Calculations on Te incorporated on the Sb sublattice (Te$_\text{Sb}$) (site 1 of 2) in CsRbCd$_2$Sb$_2$ (cesium rubidium cadmium antimonide) (P4mm) (1 in 8) with PBEsol yield a density of states within about 0.4 eV of the Fermi energy of 0.105 states/eV per atom.

With PBEsol, we obtain for a neutral Ir vacancy (V$_\text{Ir}$) in intermetallic TaMoIr$_2$Co$_4$ (Amm2) (32-atom cell) a density of states within about 0.4 eV of the Fermi energy of 0.877 states/eV per atom and a maximum local spin moment of 0.436 μ_B.

Calculations on a neutral Ca vacancy (V$_\text{Ca}$) in intermetallic Ca$_2$Zn$_3$InGa$_4$ (P$\bar{4}$m2) (30-atom cell) with PBEsol (remark: doubtful: it relaxed to a cell whose proportions differ from the given one's by over 8%) yield a density of states within about 0.4 eV of the Fermi energy of 0.337 states/eV per atom.

Calculations on Mo incorporated on the Pd sublattice (Mo$_\text{Pd}$) in Cu3Au-type PdCu$_3$ (1 in 8) with HSE06 yield a density of states within about 0.4 eV of the Fermi energy of 0.333 states/eV per atom.